Calculations on Cu2BaGeO4 [P-3m1] with MACE-MPA-0 (machine-learned potential) yield a shear modulus (Hill average) of 9.79 GPa, a Young's modulus (Hill average) of 27.62 GPa, an elastic constant C11 of 44.31 GPa, an elastic constant C12 of 35.76 GPa, an elastic constant C13 of 52.95 GPa and an elastic constant C33 of 203.3 GPa.